Calculated properties

1. NbWS2Te2 [Cm, no. 8]: rev-vdW-DF2 density of states within about 0.2 eV of the Fermi level 0.729 states/eV per atom
2. ZrTiN2 [P-6m2], (11-20) surface, 6.1 Å film: DFT-PBEsol density of states within about 0.2 eV of the Fermi level 0.583 states/eV per atom
3. NiGe [R-3m], (11-20) surface, 8.4 Å film: DFT-PBEsol density of states within about 0.2 eV of the Fermi level 0.592 states/eV per atom
4. MoC, (11-20) film, about 7 Å thick: DFT (LDA) density of states within about 0.2 eV of the Fermi level 0.476 states/eV per atom